First-principles data

Li₃PS₂Se₂ (Fmm2, #42), neutral Se-on-S antisite, 32-atom cell / GGA-PBE / max. displacement of host atoms 0.137 Å
CuAu-I ordered In₀.₅Ga₀.₅As (P4̄m2, #115), neutral interstitial Li, 32-atom cell / GGA-PBEsol / max. displacement of host atoms 0.069 Å
NaAlSi (P4/nmm, #129), neutral interstitial H, under +0.75% of biaxial strain in the (001) plane, 24-atom cell / GGA-PBEsol / max. displacement of host atoms 0.289 Å
rhombohedral CsGeBr3 (R3m), neutral Br interstitial, 35-atom cell / GGA-PBEsol / max. displacement of host atoms 1.598 Å
TiCuAl₄ (I4̄m2, #119), neutral interstitial N, 24-atom cell / GGA-PBE / max. displacement of host atoms 0.254 Å
YScSi₂O₇ (C2/m, #12), neutral interstitial Si, 44-atom cell / r²SCAN / max. displacement of host atoms 0.938 Å
ordered Ge₀.₇₅Si₀.₂₅ (R3m, #160), neutral interstitial Ge, 28-atom cell / GGA-PBEsol / max. displacement of host atoms 0.291 Å
LaYGeO₅ (Pc, #7), neutral interstitial H, 32-atom cell / r²SCAN / max. displacement of host atoms 0.851 Å
chalcopyrite AgGaS₂, neutral interstitial Ag, 32-atom cell / GGA-PBE / max. displacement of host atoms 1.757 Å
ordered Hf₀.₂₅Zr₀.₇₅O₂ (Pmm2, #25), neutral interstitial Zr, 24-atom cell / r²SCAN / max. displacement of host atoms 0.205 Å
ordered PtGe₀.₂₅Si₀.₇₅ (Pm, #6), neutral interstitial H, 32-atom cell / r²SCAN / max. displacement of host atoms 0.282 Å
monteponite (CdO), neutral interstitial H, 32-atom cell / GGA-PBE / max. displacement of host atoms 0.197 Å
Nb4VS8 (P63/mmc), neutral S interstitial, 26-atom cell / GGA-PBEsol / max. displacement of host atoms 0.328 Å
BiTe (P-3m1), neutral C interstitial, 36-atom cell / PBE+D3(BJ) / max. displacement of host atoms 0.677 Å
ordered ZnS₀.₅Se₀.₅ (R3m, #160), neutral interstitial Zn, 28-atom cell / GGA-PBE / max. displacement of host atoms 0.161 Å
TaNbCN (Pmm2, #25), neutral interstitial O, 32-atom cell / r²SCAN / max. displacement of host atoms 0.201 Å